{"formula": "triclinic TiNi3O5", "sg": "P-1", "xc": "r2SCAN+U", "volume [Å³/atom]": 9.8}
{"formula": "TiGe2N4", "sg": "P63/mmc", "case": "no spin", "xc": "r²SCAN", "volume [Å³/atom]": 11.5}
{"formula": "Zr9C", "sg": "P63/mmc", "xc": "r²SCAN", "volume [Å³/atom]": 21.7}
{"formula": "triclinic Cu3Mo", "sg": "P-1", "xc": "r²SCAN", "volume [Å³/atom]": 12.6}
{"formula": "orthorhombic Co6Mn3Ge2P", "sg": "Cmcm", "xc": "r²SCAN", "volume [Å³/atom]": 11.5}
{"formula": "GaSi3", "sg": "P-3m1", "case": "no spin", "xc": "r²SCAN", "volume [Å³/atom]": 20.0}
{"formula": "BaLaV2O6", "sg": "P4/nmm", "xc": "HSE06", "volume [Å³/atom]": 12.1}
{"formula": "PdHfSe3", "sg": "P-3m1", "case": "no spin", "xc": "r2SCAN+rVV10", "volume [Å³/atom]": 21.7}
{"formula": "monoclinic Mo2Si2O7", "sg": "C2/m", "xc": "r2SCANh", "volume [Å³/atom]": 11.6}
{"formula": "tetragonal InCuGe2As4", "sg": "I-4", "xc": "r²SCAN", "volume [Å³/atom]": 23.5}
{"formula": "orthorhombic InPd3As3", "sg": "Pmn2_1", "xc": "r2SCAN+rVV10", "volume [Å³/atom]": 18.4}
{"formula": "monoclinic Hf2FeCuO6", "sg": "P2_1/c", "xc": "r2SCAN+U", "volume [Å³/atom]": 12.2}